First-principles data

Calculations on P4 Sn3 (P$\bar{4}$3m) with DFT-r2SCAN yield an electron effective mass of 0.33 m_e.

Calculations on Mo1 V6 (R$\bar{3}$) with DFT-HSE06 yield an average DOS within approximately ±0.2 eV of the Fermi level of 1.031 states/eV per atom.

With DFT-r2SCAN, we obtain for As2 Cr1 (Pnnm) (remark: not the ground state; doubtful: it relaxed to a cell whose proportions differ from the given one's by over 8%) a B$_{0}$ of 86 GPa.

With DFT-HSE06, we obtain for Mo1 Pt1 Ru1 W1 (Pmmm) an average DOS within approximately ±0.2 eV of the Fermi level of 0.425 states/eV per atom and an average electron speed at the Fermi level of 7.307 10⁵ m/s.